We ran ωB97M-V//ωB97X-D3(BJ) on the reactant complex of the gas-phase protolysis MoH2Cp2 + CH3CH(CH3)OH → MoH(CH3CH(CH3)O)Cp2 + H2 (spin singlet) (remark: not checked against measurements) and found that its ΔH(298 K) relative to separated reactants is -31.9 kJ/mol. We ran r2SCAN-D4//ωB97X-D3(BJ) on the reactant complex of the gas-phase reaction Hf(CH3)2Cp2 + Si(OH)(OSiH3)3 → Hf(CH3)2Cp(OH) + Si(OSiH3)3(cyclo[CHCHCHCHCH]) (singlet; second reactant: a molecular model of a lone silanol; surface modeled: silica) (remark: not checked against measurements) and found that its ΔH(298 K) relative to separated reactants is -29.3 kJ/mol.